Calculated properties

- elemental rhodium (#225), interstitial O paired with Cl substituting for Rh, 108-site supercell, 4.24 Å apart, sharing 1 host neighbour, O beside 4 Rh: DFT (r2SCAN) nearest O–Rh separation 1.92 Å